Calculated properties

1. interstitial oxygen near the interfaces of SiO2 on the polar basal faces of 4H-SiC, 7.2 Å into 4H-SiC from interface 1, Si face (0001) of 4H-SiC against SiO2, bonded to 1 C + 2 Si at charge +2 and to 4 Si at charge -2: TASK (remark: one site in one model; the same calculation in HSE06 missed its lab check) transition level above valence band of 4H-SiC (0/-2) 2.17 eV